We ran r²SCAN on β-In₂Se₃ (space group #166) and found that its theoretical density is 5.84 g/cm^3, its energy relative to competing phases is 34 meV per atom and its E_coh is 3.13 eV atom⁻¹. As measured, In2Se3 (orthorhombic) has a density of 5.67 g/cm³. As measured, In2Se3 (phase not stated) has a cohesive energy of 3.05 eV per atom (heats of formation).